First-principles data

missing As atom near the interface of Al2O3 on In0.5Ga0.5As(001) terminated by cations, depth 2.0 Å into In0.5Ga0.5As from interface 1 (top cation-terminated In0.5Ga0.5As(001)/Al2O3 interface), bonded to 2 Ga and 2 In / r2SCAN meta-GGA (remark: one site in one model; one charge is only metastable; includes a wider rearrangement of the stack; not converged with the cell's size; the same calculation in HSE06 missed its lab check) / trap energy ET − EV for the -1/-3 transition, with respect to the In0.5Ga0.5As valence band: 1.24 eV / trap energy ET − EV for the -2/-3 transition, with respect to the In0.5Ga0.5As valence band: 0.96 eV
an In vacancy near the interface of pseudomorphic In0.5Ga0.5As on InP(001), 0.8 Å into the InP from interface 1, at a site bonded to 2 As + 2 P / HISS (remark: one site in one model; the same calculation in HSE06 missed its lab check) / trap energy ET − EV for the -2/-3 transition, with respect to the In0.5Ga0.5As valence band: 0.78 eV